Computed values

We ran RPBE//rev-vdW-DF2 on the reaction Mo((CH3)3CN)2Cl2* → Mo((CH3)3CN)2Cl* + Cl* on Mo(110) precovered with 3.4 C2H5 per nm² (slab area 1.75 × 10⁻¹⁴ cm² per cell) (remark: the saddle has no imaginary mode on a rigid slab; the clean surface's value is doubtful) and found that its transition-state destabilization relative to the clean surface, both energies referenced to the gas (positive = less stable) is 1.71 eV.

We ran optB88-vdW//rev-vdW-DF2 on the reaction HCHO* → HCO* + H* on Ir(111) precovered with 1.9 hfac per nm² (1.61 nm² cell, hfac: hexafluoroacetylacetonate) (remark: the same calculation in rev-vdW-DF2 missed its lab check on clean surfaces' barriers; the saddle is mainly another motion than the bond's breaking; the clean surface's cell may differ in width; the clean surface's value is doubtful) and found that its transition-state destabilization relative to the clean surface, both energies referenced to the gas (positive = less stable) is 0.11 eV.

When the reaction Ru(PhEt)(chd)* → Ru(chd)* + PhEt* on Ru(10-15) precovered with 11.8 H per nm² (1.69 nm² cell, PhEt: ethylbenzene, chd: 1,3-cyclohexadiene) is calculated with r2SCAN+rVV10//rev-vdW-DF2 (remark: the same calculation in rev-vdW-DF2 missed its lab check on clean surfaces' barriers; the barrier may be too high, as the path starts above the reactants' lowest state; the clean surface's value is doubtful), the transition-state destabilization relative to the clean surface, both energies referenced to the gas (positive = less stable) is 2.13 eV.

We ran r2SCAN+rVV10//rev-vdW-DF2 on the reaction H2O* + O* → 2 OH* on Ru/Si-terminated CsCl-type RuSi(110) precovered with 14.4 Si per nm² (slab area 0.97 × 10⁻¹⁴ cm² per cell) (remark: the same calculation in rev-vdW-DF2 missed its lab check on clean surfaces' barriers; the surface itself rearranges; it binds differently on the clean surface) and found that its transition-state destabilization relative to the clean surface, both energies referenced to the gas (positive = less stable) is -0.85 eV.

We ran RPBE//rev-vdW-DF2 on the surface reaction SiH4* → SiH3* + H* on CoSi (100), Co/Si-terminated, carrying 1.9 EtCp per nm² beforehand (slab area 1.56 × 10⁻¹⁴ cm² per cell) (remark: the saddle has no imaginary mode on a rigid slab; the saddle is mainly another motion than the bond's breaking; the clean surface's value is doubtful; the clean surface's cell may differ in width) and found that its transition-state destabilization relative to the clean surface, both energies referenced to the gas (positive = less stable) is -0.02 eV.

When the reaction Si3H8* → SiH3SiH2* + SiH3* on Si-terminated C54-TiSi2(111) precovered with 5.9 I per nm² (slab area 1.36 × 10⁻¹⁴ cm² per cell) is calculated with RPBE//rev-vdW-DF2 (remark: the layer has a lower arrangement that the search missed; the layer rearranges into a higher form than its reference, and a lower one may exist; it binds differently on the clean surface), the transition-state destabilization relative to the clean surface, both energies referenced to the gas (positive = less stable) is 1.70 eV.

We ran r2SCAN+rVV10//rev-vdW-DF2 on the reaction Ru(chd)(CO)3* → Ru(cyclo[CH2CHCHCHCHCH])(CO)3* + H* on Al-terminated RuAl(100) precovered with 6.2 CH3 per nm² (1.61 nm² cell, chd: 1,3-cyclohexadiene) (remark: the same calculation in rev-vdW-DF2 missed its lab check on clean surfaces' barriers; the barrier may be too high, as the path starts above the reactants' lowest state; it binds differently on the clean surface) and found that its transition-state destabilization relative to the clean surface, both energies referenced to the gas (positive = less stable) is 1.90 eV.

We ran rev-vdW-DF2 on the reaction Al(CH3)3* → Al(CH3)2* + CH3* on Al-terminated γ-TiAl(110) precovered with 6.6 I per nm² (slab area 1.37 × 10⁻¹⁴ cm² per cell) (remark: this method missed its lab check on clean surfaces' barriers; the saddle has no imaginary mode on a rigid slab; the surface itself rearranges; the layer rearranges into a higher form than its reference, and a lower one may exist; may include a further rebuilding of the surface; getting through the layer probably has a higher barrier; it binds differently on the clean surface) and found that its transition-state destabilization relative to the clean surface, both energies referenced to the gas (positive = less stable) is 2.13 eV.

When WOF4* → WOF3* + F* on the Si-terminated tetragonal WSi2(112) surface with 4.8 CH3/nm² preadsorbed (slab area 1.24 × 10⁻¹⁴ cm² per cell) is calculated with r2SCAN+rVV10//rev-vdW-DF2 (remark: the same calculation in rev-vdW-DF2 missed its lab check on clean surfaces' barriers; the layer rearranges into a higher form than its reference, and a lower one may exist; it binds differently on the clean surface; the clean surface's value is doubtful), the transition-state destabilization relative to the clean surface, both energies referenced to the gas (positive = less stable) is 1.83 eV.

When HI* → H* + I* on IrAl(110) (Al/Ir-terminated) with 4.9 I/nm² preadsorbed (slab area 1.02 × 10⁻¹⁴ cm² per cell) is calculated with rev-vdW-DF2 (remark: this method missed its lab check on clean surfaces' barriers; the clean surface's value is doubtful), the transition-state destabilization relative to the clean surface, both energies referenced to the gas (positive = less stable) is 0.20 eV.

We ran RPBE//rev-vdW-DF2 on the reaction SiCl* → Cl* + Si* on Si-terminated NiSi2(111) precovered with 15.6 Si per nm² (1.15 nm² cell) (remark: the barrier may be too high, as the path starts above the reactants' lowest state) and found that its transition-state destabilization relative to the clean surface, both energies referenced to the gas (positive = less stable) is 0.92 eV.

When the dissociation of adsorbed Ta(CH3)3Cl2 into adsorbed Ta(CH3)3Cl and Cl on the Ta-covered, Al-terminated Al3Ta(110) surface (17.9 Ta nm⁻²) (slab area 1.4 × 10⁻¹⁴ cm² per cell) is calculated with r2SCAN+rVV10//rev-vdW-DF2 (remark: the same calculation in rev-vdW-DF2 missed its lab check on clean surfaces' barriers; it binds differently on the clean surface), the transition-state destabilization relative to the clean surface, both energies referenced to the gas (positive = less stable) is -5.84 eV.

When the reaction Si3H8* → SiH3SiH2* + SiH3* on Si-terminated TaSi2(10-12) precovered with 7.9 CH3O per nm² (slab area 1.53 × 10⁻¹⁴ cm² per cell) is calculated with r2SCAN+rVV10//rev-vdW-DF2 (remark: the same calculation in rev-vdW-DF2 missed its lab check on clean surfaces' barriers; the layer has a lower arrangement that the search missed; the surface itself rearranges; counts from the reactant's rearranged layer; the top may be too high, as its layer is in a higher form than the reactant's; the search may have missed a lower arrangement of the layer; may include a further rebuilding of the surface; getting through the layer probably has a higher barrier; only an estimate, as no saddle converged; it binds differently on the clean surface; the clean surface's value is doubtful), the transition-state destabilization relative to the clean surface, both energies referenced to the gas (positive = less stable) is 2.44 eV.

When the dissociation of adsorbed Ni(CH2CHCH2)2 into adsorbed Ni(CH2CHCH2)(CH2CHCH) and H on Ni/Si-terminated NiSi(111) at a preadsorbed Si coverage of 2.6 nm⁻² (slab area 1.16 × 10⁻¹⁴ cm² per cell) is calculated with r2SCAN+rVV10//rev-vdW-DF2 (remark: the same calculation in rev-vdW-DF2 missed its lab check on clean surfaces' barriers; the barrier may be too low, as DFT didn't follow the whole path; it binds differently on the clean surface), the transition-state destabilization relative to the clean surface, both energies referenced to the gas (positive = less stable) is 1.73 eV.

We ran RPBE//rev-vdW-DF2 on the reaction Al(CH3)3* → Al(CH3)2* + CH3* on Al/Sc-terminated Al3Sc(111) precovered with 2.5 acac per nm² (2.03 nm² cell, acac: acetylacetonate) (remark: the layer rearranges into a higher form than its reference, and a lower one may exist; it binds differently on the clean surface; the clean surface's cell may differ in width) and found that its transition-state destabilization relative to the clean surface, both energies referenced to the gas (positive = less stable) is 0.94 eV.

When the reaction Al(CH3)2Cl* → Al(CH3)2* + Cl* on Al/Ni-terminated NiAl(110) with 2.4 dmap (1-dimethylamino-2-propoxide) per nm² preadsorbed (1.64 nm² cell, dmap: 1-dimethylamino-2-propoxide) is calculated with optB88-vdW//rev-vdW-DF2 (remark: the same calculation in rev-vdW-DF2 missed its lab check on clean surfaces' barriers; the layer has a lower arrangement that the search missed; the clean surface's cell may differ in width), the transition-state destabilization relative to the clean surface, both energies referenced to the gas (positive = less stable) is 0.44 eV.

When the reaction HCl* → Cl* + H* on Si-terminated NbSi2(10-12) precovered with 3.9 SiCl per nm² (slab area 1.53 × 10⁻¹⁴ cm² per cell) is calculated with rev-vdW-DF2 (remark: this method missed its lab check on clean surfaces' barriers; the clean surface's value is doubtful), the transition-state destabilization relative to the clean surface, both energies referenced to the gas (positive = less stable) is 0.15 eV.

When the reaction SiH3Cl* → SiH2Cl* + H* on Si-terminated IrSi(011) (axes b < a < c) precovered with 5.1 F per nm² (1.57 nm² cell) is calculated with rev-vdW-DF2 (remark: this method missed its lab check on clean surfaces' barriers; the clean surface's value is doubtful), the transition-state destabilization relative to the clean surface, both energies referenced to the gas (positive = less stable) is -0.11 eV.

We ran RPBE//rev-vdW-DF2 on the reaction Rh(cod)(Cp)* + O* → Rh(cyclo[CH2CH2CHCHCH2CHCHCH])(Cp)* + OH* on Rh(211) precovered with 7.9 O per nm² (1.78 nm² cell, cod: 1,5-cyclooctadiene) (remark: the barrier may be too high, as the path starts above the reactants' lowest state; the layer rearranges into a higher form than its reference, and a lower one may exist; the clean surface's cell may differ in width; it binds differently on the clean surface; the top lies below the separated reactants or products) and found that its transition-state destabilization relative to the clean surface, both energies referenced to the gas (positive = less stable) is 0.94 eV.

We ran optB88-vdW//rev-vdW-DF2 on the reaction Cu(hfac)(cod)* → Cu(CF3C(O)CC(CF3)O)(cod)* + H* on Al-terminated θ-CuAl2(001) precovered with 1.6 hfac per nm² (1.83 nm² cell, cod: 1,5-cyclooctadiene, hfac: hexafluoroacetylacetonate) (remark: the same calculation in rev-vdW-DF2 missed its lab check on clean surfaces' barriers; the surface itself rearranges; the layer rearranges into a higher form than its reference, and a lower one may exist; the clean surface was searched harder than the layer; it binds differently on the clean surface) and found that its transition-state destabilization relative to the clean surface, both energies referenced to the gas (positive = less stable) is 0.59 eV.

We ran RPBE//rev-vdW-DF2 on the elementary step SiH3N(CH3)2* → SiH2N(CH3)2* + H* on the Si-precovered (15.8 per nm²) Si-terminated PtSi(011) surface, axes b < a < c (slab area 1.58 × 10⁻¹⁴ cm² per cell) (remark: the surface itself rearranges; the search may have missed a lower arrangement of the layer; it binds differently on the clean surface) and found that its transition-state destabilization relative to the clean surface, both energies referenced to the gas (positive = less stable) is 0.78 eV.

We ran rev-vdW-DF2 on the reaction Ti(N(CH3)2)2Cl2* + H* → Ti(N(CH3)2)Cl2* + HN(CH3)2* on Al-terminated Al3Ti(110) precovered with 17.1 H per nm² (slab area 1.4 × 10⁻¹⁴ cm² per cell) (remark: this method missed its lab check on clean surfaces' barriers; the surface itself rearranges; the layer rearranges into a higher form than its reference, and a lower one may exist; the search may have missed a lower arrangement of the layer) and found that its transition-state destabilization relative to the clean surface, both energies referenced to the gas (positive = less stable) is 1.04 eV.

When the dissociation of adsorbed SiH3N(CH3)2 into adsorbed SiH2N(CH3)2 and H on the Br-covered, Si-terminated Mo3Si(110) surface (7.4 Br nm⁻²) (slab area 1.35 × 10⁻¹⁴ cm² per cell) is calculated with rev-vdW-DF2 (remark: this method missed its lab check on clean surfaces' barriers; getting through the layer probably has a higher barrier; it binds differently on the clean surface), the transition-state destabilization relative to the clean surface, both energies referenced to the gas (positive = less stable) is 2.57 eV.